| Formula | Space group | Functional | Modulus of rigidity (G) [GPa] | Tensile modulus [GPa] |
|---|---|---|---|---|
| Ir2Si (iridium silicide) | P2/m, #10 | r2SCAN | 129 | 338 |
| ClGe7Sc4 | Cmcm, #63 | PBEsol | 55 | 136 |
| intermetallic Mn4CoBi2 | I4/mcm, #140 | r2SCAN | 33 | 85 |
| TaNiPd2 | I4/mmm | r2SCAN | 97 | 256 |
| TlPa2O6 (thallium protactinium oxide) | P-3m1, #164 | r2SCAN+rVV10 | 51 | 136 |
| CaF3O3Rb2Sb | R3m, #160 | r2SCAN | 41 | 103 |
| Hf12Ti35Be | Amm2 | r2SCAN | 46 | 121 |
| La3HfN4 (lanthanum hafnium nitride) | R-3m, #166 | r2SCAN | 86 | 218 |
| Ni2GeAs | P-6m2 | r2SCAN | 57 | 152 |
| TlSmSe2 | R-3m | r2SCAN | 24 | 61 |
| BaLa2OSSn | P4/nmm, #129 | r2SCAN+rVV10 | 30 | 78 |
| Ba8Fe3GaS16 (barium iron gallium sulfide) | Pm, #6 | r2SCAN+rVV10 | 19 | 49 |
| C2Si3 | Pnna, #52 | r2SCAN | 131 | 316 |
| NbReO6 (niobium rhenium oxide) | P-1, #2 | r2SCAN+rVV10 | 54 | 127 |
| Ca36HN11Te18 | C2, #5 | r2SCAN | 33 | 80 |
| F22KrNb4 | P-1, #2 | r2SCAN+rVV10 | 8 | 20 |
| BaCu2TiS4 (barium copper titanium sulfide) | Ama2, #40 | r2SCAN+rVV10 | 21 | 54 |
| N3PSr2 | Cmce, #64 | r2SCAN+rVV10 | 67 | 168 |
| AuBr24Cl12Sr12Tl11 | Imm2, #44 | r2SCAN+rVV10 | 9 | 23 |
| Cs2Rb2BaSrTh2O8 | P2 | r2SCAN | 29 | 76 |
| intermetallic ScGa2 | Imma, #74 | r2SCAN | 56 | 139 |
| Li6Be2O5 (lithium beryllium oxide) | P-1, #2 | r2SCAN | 53 | 131 |
| BiFP2Sr5 | I4/mcm, #140 | r2SCAN | 30 | 73 |
| B2O6RuV | R-3, #148 | r2SCAN | 87 | 229 |
| B2CoHfO6 | R-3, #148 | r2SCAN+U | 79 | 204 |
| TaIr7 | P-6m2 | r2SCAN | 168 | 436 |
| Na3ScCl6 | P21/c | r2SCAN+rVV10 | 14 | 35 |
| MnO6PbTe | P312, #149 | r2SCAN+U | 51 | 133 |
| O13Si3Sr4Zn3 | P-43n, #218 | r2SCAN | 16 | 46 |
| CaEr6Ir14Si14Sr | Pmm2, #25 | r2SCAN | 94 | 239 |
| intermetallic Y6PtCu23Zn6 | P3m1, #156 | PBEsol | 45 | 121 |
| intermetallic Ti2Os | P-3m1, #164 | r2SCAN | 97 | 250 |